Simulation summary

Q: What does HSE give for Zr2Ni2Ag in P4/mbm?
A: The calculated E_gap is 0.00 eV.

Task: estimate the r²SCAN result for the (100) surface plane of SrMnSi in P4/nmm (film thickness 5.9 Å).
Answer: calculated E_gap 0.00 eV

Q: What does HSE give for the (11-20) surface of SrSn2Ge2 in P-3m1 (9.6 Å film)?
A: The calculated E_gap is 0.00 eV.

Task: estimate the PBEsol+DMFT result for a film with its surfaces parallel to the (101) planes of Mn2Co4Ga2C (thickness ≈ 8 Å, indices referred to the ordered cell).
Answer: calculated E_gap 0.00 eV

Task: estimate the rMS-RPBEl result for the (10-10) surface of NaN3 in R-3m (5.3 Å film).
Answer: calculated E_gap 2.03 eV

Q: What does HSE03 give for the (311) surface plane of PtAg3 in Pm-3m (film thickness 7.3 Å)?
A: The calculated E_gap is 0.00 eV.

Q: What does HISS+SOC give for the (010) surface of MgHg2SeTe2 in Cm (6.8 Å film)?
A: The calculated E_gap is 2.19 eV.

Task: estimate the HSE result for the (100) surface plane of CoNi2Au3Sn6 in C2/m (film thickness 12.7 Å).
Answer: calculated E_gap 0.00 eV

Q: What does HSE give for the (001) surface plane of Pd6Au5In in Immm (film thickness 6.2 Å)?
A: The calculated E_gap is 0.00 eV.

Task: estimate the HSE result for the (010) surface plane of CdHgSeTe in Pmc21 (film thickness 7.7 Å).
Answer: calculated E_gap 1.54 eV

Task: estimate the HISS result for the (11-20) surface of K6AsBi in P-6m2 (8.9 Å film).
Answer: calculated E_gap 0.18 eV

Q: What does SCAN0 give for Mg4SnGeO8 in F-43m?
A: The calculated E_gap is 5.76 eV.

Task: estimate the HSE result for Sc6ZnTe2 in P-62m.
Answer: calculated E_gap 0.00 eV

Task: estimate the SG4 result for NbW4Mo in C2/m.
Answer: calculated E_gap 0.00 eV

Q: What does HSE12s give for the (101) surface plane of YB4 in P4/mbm (film thickness 5.2 Å)?
A: The calculated E_gap is 0.00 eV.
Experimentally, bulk YB4 (tetragonal, P4/mbm) has a band gap of 0 eV (a metal, no gap).

Q: What does HSE06+D3(BJ) give for a sheet of SnZnTe2 in P63mc (2 layers)?
A: The calculated E_gap is 0.64 eV.